First-principles data

beryllium zinc telluride (BeZnTe$_{2}$) (#33), (010) surface, 8.2 Å thick film by HSE06 hybrid DFT → calculated VBM–CBM gap 3.09 eV
calcium aluminum silicide (Ca$_{3}$Al$_{2}$Si$_{2}$) (#71), (010) surface, 11.1 Å thick film by DFT (PBEsol) → calculated VBM–CBM gap 0.00 eV
Sc-Ru-Co compound Sc$_{6}$RuCo (#139), (100) surface, 6.7 Å thick film by HSE06 hybrid DFT → calculated VBM–CBM gap 0.00 eV
Fe-Rh-Ni compound FeRhNi$_{2}$ (#139) by DFT-LDA → calculated VBM–CBM gap 0.00 eV
manganese gallium germanide (MnGaGe) (#139), (100) surface, 7.8 Å thick film by HSE06 hybrid DFT → calculated VBM–CBM gap 0.00 eV
Pt2AgS3 (P-3m1) by DFT (PBEsol) (remark: doubtful: the gap is so narrow that the bands may be crossed or inverted) → calculated VBM–CBM gap 0.06 eV
calcium thallium bromide (CaTl$_{2}$Br$_{4}$) (#12) by DFT-LDA → calculated VBM–CBM gap 3.11 eV
In$_{2}$AlAsSb$_{2}$ (#1) by HSE06 hybrid DFT → calculated VBM–CBM gap 0.74 eV
titanium copper silicide (Ti$_{3}$Cu$_{4}$Si$_{2}$) (#189), (10$\bar{1}$0) surface, 5.2 Å thick film by vdW-DF3-opt2 → calculated VBM–CBM gap 0.00 eV
molybdenum nitride (Mo$_{2}$N$_{3}$) (#8), (010) surface, 8.5 Å thick film by HSE06 hybrid DFT → calculated VBM–CBM gap 0.36 eV
Ta-Nb-W compound TaNb$_{2}$W$_{8}$ (#12), (110) surface, 9.3 Å thick film by HSEsol → calculated VBM–CBM gap 0.00 eV
CdHgGeTe$_{4}$ (#5) by LC-ωPBE → calculated VBM–CBM gap 5.92 eV
Pd8Al (I4/mmm), (001) surface, 3.9 Å film by SG4 → calculated VBM–CBM gap 0.00 eV
Ag-Zn-Ga compound AgZn$_{2}$Ga (#123), (110) surface, 9.6 Å thick film by HISS → calculated VBM–CBM gap 0.00 eV
Rb$_{2}$GeCl$_{3}$Br (#42) by GAM → calculated VBM–CBM gap 2.02 eV
NdCu2In (Fm-3m) by MS-B86bl → calculated VBM–CBM gap 0.00 eV